cubic F<sub>2</sub>Ge (space group P2<sub>1</sub>3, #198)
functional: r2SCAN+rVV10
formation enthalpy: -2.04 eV per atom
measured: F2Ge (P212121): formation enthalpy -157.3 kcal/mol, or -2.274 eV/atom (single crystal, 298 K, fluorine bomb calorimetry)

monoclinic AgBr<sub>3</sub>ClRb (space group C2, #5)
functional: r2SCAN+rVV10
formation enthalpy: -0.90 eV per atom

monoclinic FO<sub>3</sub>TaZn (space group Pc, #7)
functional: B3LYP
formation enthalpy: -2.74 eV per atom

monoclinic CaHfLu<sub>2</sub>O<sub>6</sub> (space group P2<sub>1</sub>, #4)
functional: r2SCANh
formation enthalpy: -3.73 eV per atom

hexagonal AuKSe (space group P-6m2, #187)
functional: r2SCAN+rVV10
formation enthalpy: -0.74 eV per atom

L21 AlAu<sub>2</sub>Sc
functional: LDA
formation enthalpy: -0.77 eV per atom

rhombohedral AgAsF<sub>6</sub> (space group R-3m, #166)
functional: r²SCAN
formation enthalpy: -2.03 eV per atom

tetragonal O<sub>4</sub>SZn (space group P-42<sub>1</sub>c, #114), NM calculation
functional: r²SCAN
formation enthalpy: -1.53 eV per atom
measured: O4SZn (phase not stated): formation enthalpy -1.698 eV/atom (298 K, anhydrous)

monoclinic BrCsO<sub>3</sub>U (space group P2<sub>1</sub>/m, #11)
functional: r²SCAN
formation enthalpy: -2.85 eV per atom

tetragonal Br<sub>5</sub>PtRb<sub>2</sub> (space group I4/mmm, #139)
functional: r²SCAN
formation enthalpy: -1.23 eV per atom

trigonal O<sub>4</sub>SiSr<sub>2</sub> (space group P-3m1, #164)
functional: r²SCAN
formation enthalpy: -3.19 eV per atom
measured: O4SiSr2 (orthorhombic, Pnma): formation enthalpy -2305 kJ/mol (298 K)

chalcopyrite CaGeN<sub>2</sub>
functional: HSE
formation enthalpy: -0.66 eV per atom